Simulation summary

| crystal | theory | remark | (+/0) donor level above the valence band [eV] | (+/0) donor level below the conduction band [eV] | vacuum-aligned ε(+1/0) [eV] | (0/-) acceptor level above the valence band [eV] | (0/-) acceptor level below the conduction band [eV] | vacuum-aligned ε(0/-1) [eV] |
|---|---|---|---|---|---|---|---|---|
| free-standing 1T-PtS$_{2}$ monolayer with Sb at the S site | dielectric-dependent range-separated hybrid r²SCAN | such values missed their lab check | 0.63 | 2.53 | -6.64 | 1.51 | 1.65 | -5.75 |